formula; space group; method; remark; net magnetic moment [μB/atom]
Pr2Fe3Co6Si9; No. 65; r2SCAN; "4f moments left out; the magnetic order is undecided"; 0.43
BaCuSeI; No. 9; r2SCAN+rVV10; -; 0.00
bismuth triselenide; No. 70; r2SCAN+rVV10; -; 0.00
WMoTe4; No. 164; r2SCAN+D4; -; 0.00
beryllium diboride; No. 160; PBE; -; 0.00
KCaNi4As4; No. 123; r2SCAN+rVV10; -; 0.00
CdPd3O4; No. 223; PBE; -; 0.00
Li4V3O8; No. 166; r2SCAN+U; -; 0.00
LiCaN; No. 216; r2SCAN; -; 0.00
La3ZrSb5; No. 193; LDA; -; 0.00
TaWB3; Cmcm; PBE; -; 0.00
Sr3CaB8O16; No. 2; r2SCAN; -; 0.00
NaTi2MoO6; No. 8; r2SCAN+U; -; 0.30
K2HfI6; C2/m; r2SCAN+rVV10; -; 0.00
Mn2FeCl6; No. 10; r2SCAN+U+rVV10; -; 1.11
AuO; No. 14; r2SCAN; -; 0.00
TbAuGe; No. 186; PBE; 4f moments left out; 0.00
NaAgO2; No. 14; r2SCAN; -; 0.00
thorium sesquisulfide; No. 62; r2SCAN; the magnetic order is undecided; 0.06
lutetium borate; No. 14; r2SCAN; -; 0.00
LiZn2BO4; Pc; r2SCAN; -; 0.00
MgGeB2O6; No. 15; r2SCAN; -; 0.00
Sr2MgMoO6; I4/m; HSE06; -; 0.00
SnAs2O7; P212121; r2SCANh; -; 0.00
Cs2SbICl5; P4/mmm; HSEsol; -; 0.00
La2Ni6Cu11; No. 166; r2SCAN; -; 0.03
Ti4B2O3; No. 164; PBE; -; 0.00
LiMn2BO4; No. 121; r2SCAN; -; 0.00
MoAl3; No. 71; r2SCAN; -; 0.00
YPt2Si; No. 62; r2SCAN; -; 0.00
LuScF6; No. 225; r2SCAN; -; 0.00
Li2NbH7; No. 1; r2SCAN; -; 0.00